Computed values

Compound & System & Theory & ⟨d(Si–N)⟩ over 4 N neighbors of the defect Si [Å] \\
\hline
wurtzite GaN & Si_Ga–Fe_Ga, defect charge 0, C1 point symmetry & HSE06 at r2SCAN's lattice & 1.776 \\